Computed values

Q: What does PBEsol + Landauer transport give for the asymmetric 46.4° grain boundary (12 -11 5)/(16 -3 -5) (Σ29) in CsCl-type RuAl (remark: the same calculation in r2SCAN missed its lab check on pure metals' clean boundaries)?
A: The resistance–area product (RA) is 1.19 fΩ m², the average reflection probability R for electrons incident from the (12 -11 5) grain is 62.3 %, the average reflection probability R for electrons incident from the (16 -3 -5) grain is 60.8 % and the Landauer–Büttiker conductance per unit area is 0.5165 ×10¹⁵ S/m².

Q: What does r2SCAN give for C solute at the (11-23)[1-100] symmetrical tilt grain boundary in hcp Ru (area per solute atom of 0.83 nm²) (remark: not checked against measurements; the host has moments that may be an artifact)?
A: The solute segregation energy at the fracture surface, lowest-energy site of both surfaces, relative to an interstitial site in bulk Ru (negative means attraction to the surface) is -1.87 eV.

Q: What does RPBE on rescaled r2SCAN geometries give for an unsupported 1.36-nm-thick nanosheet with (110) faces, made of iridium in Fm-3m, No. 225 (10 monolayers, 300 K, transport along [001]) (remark: not checked against measurements)?
A: The ballistic conductance per unit width G/W is 20.3 G₀/nm, the ballistic electrical conductance divided by cross-section area is 1.14 ×10¹⁵ S/m², the conductance per unit cross section relative to bulk in the ballistic limit is 0.568 and the bulk-normalized conductivity (CRTA, same τ as bulk) is 0.283.

Q: What does RPBE//r2SCAN+rVV10 give for a neutral In atom on Ga's site in H-covered GaN(0001)-2×2 with N adatoms (1.05 nm² cell) (remark: r2SCAN+rVV10 missed its lab check)?
A: The segregation energy from the fifth atomic layer to the top atomic layer (a covered site) (negative if favourable) is -0.23 eV, the segregation energy from the fifth atomic layer to the top atomic layer (a site that bears an adatom) (negative if favourable) is -0.61 eV and the segregation energy E_seg in the third atomic layer relative to the fifth (negative if favourable) is -0.66 eV.